Simulation summary

Compound, Case, Theory, Remark, IR intensity per cell with the field normal to the surface [km/mol]
α-cristobalite SiO₂(101) slab bearing 4.9 single silanols (≡Si-OH) per square nanometer of surface, "band of the antisymmetric N-C stretch of CH3 bonded to N (mixed with the rock of CH3 bonded to N; the higher in wavenumber of 2 such; one mode per cell) at the reacting site after the step O-HfCl3* + Me2NNH2 → O-HfCl2(NHNMe2)* + HCl (earlier: HfCl4 binds at O-H and loses Cl as HCl), cell area 1.6 nm²", DFT (PBEsol), not checked against measurements; the product may have lower forms, 1.2
Si(100)-(2×1)-H phase with all dimers doubly occupied as H–Si–Si–H, "band of the bend of SiH bonded to three Si (6 modes per cell) at the reacting site after the step Si-H* + Mo(NtBu)2(NMe2)2 → Si-Mo(NtBu)2(NMe2)* + HNMe2, cell area 1.2 nm²", r2SCAN+rVV10, not checked against measurements; the product may have lower forms, 1.0
bare Ru(0001), "band of the Cu-O stretch of O bonded to C and Cu (mixed with the skeletal bend at C bonded to two C and O; one mode per cell) at the reacting site after the step Cu(acac)2 → Cu(acac)* + acac*, 1.0 nm² cell", r2SCAN+rVV10, not checked against measurements; the product may have lower forms, 0.7
(0001) surface of β-Si₃N₄ bearing 6.0 NH₂ and 6.0 NH per square nanometer, "band of the antisymmetric Si-N stretch of N bonded to Hf and two Si (one mode per cell) at the reacting site before the step N-H* + N-HfCl3* → (N)2HfCl2* + HCl (earlier: HfCl4 binds at N-H and loses Cl as HCl), cell area 1.5 nm²", r2SCAN+rVV10, not checked against measurements, 60